Simulation summary

[r²SCAN] Zr4PSe5 (C2/m, #12): hyperbolic window width = 0.39 eV, absorptive part ε2 of the interband dielectric function averaged from 800 to 2500 nm = 6.9
[r²SCAN+rVV10] bismuth indium tin telluride BiInSn2Te4 (I-4m2, #119): electron occupation of the 5p subshell per tellurium atom = 4.3, centre of gravity of the occupied Te 5p states with respect to the Fermi energy = -3.16 eV
[r²SCAN] intermetallic Hf2CuAu3 (P4mm, #99): d ln M/d ln V = 0.19, bulk modulus −V(∂P/∂V) = 162 GPa
[r²SCAN] intermetallic Sr2Ag3Zn4Sn (P-4m2, #115): G = 14.7 GPa, Young's modulus E = 40.8 GPa, Poisson's ratio σ = 0.38, mass density = 6.60 g/cm3, bulk modulus −V(∂P/∂V) = 57.1 GPa, universal anisotropy index (5G_V/GR + KV/KR − 6) = 0.57
[r²SCAN] intermetallic Nb6NiGa (Pm-3, #200): d ln M/d ln V = 1.29, bulk modulus −V(∂P/∂V) = 180 GPa
[r²SCAN+rVV10 shifted to the HSE06 gap] potassium bismuth neptunium selenide K3BiNp2Se6 (C2/m, #12): long-wavelength refractive index = 2.44, ε∞ = 5.96, n at 589 nm = 2.67, birefringence Δn at long wavelengths = 0.269, Δn(589 nm) = 0.474, threshold energy for direct absorption of 1 per micrometer = 2.50 eV
[r²SCAN] intermetallic La2NiRh3Sn4 (P-4m2, #115): Fermi-level DOS projected onto La 5d orbitals (per eV per La atom) = 0.78, Fermi-level DOS projected onto La 4f orbitals (per eV per La atom) = 0.088, Fermi-level DOS projected onto Ni 3d orbitals (per eV per Ni atom) = 0.84, Fermi-level DOS projected onto Rh 4d orbitals (per eV per Rh atom) = 0.63, Fermi-level DOS projected onto Sn 5s orbitals (per eV per Sn atom) = 0.046, Fermi-level DOS projected onto Sn 5p orbitals (per eV per Sn atom) = 0.46
[HSE06] cesium cerium zinc telluride CsCeZnTe3 (Cmcm, #63): calculated band gap = 2.3 eV
[r²SCAN shifted to the HSE06 gap] Tm(HCO2)3 (R3m): long-wavelength refractive index = 1.71, ε∞ = 2.94, n at 589 nm = 1.73, birefringence Δn at long wavelengths = 0.024, Δn(589 nm) = 0.029, Abbe's number = 55
[r²SCAN] europium bismuth tungsten oxide EuBiW2O9 (Pnma, #62): volume magnetization μ0M = 0.38 T
[HSE06] strontium calcium cadmium arsenide SrCaCdAs2 (Cmc21, #36): calculated minimum direct energy gap = 1.38 eV, calculated band gap with SOC = 1.31 eV
[HSE06] SrReO2N (Pmma, #51): calculated band gap with SOC = 0.00 eV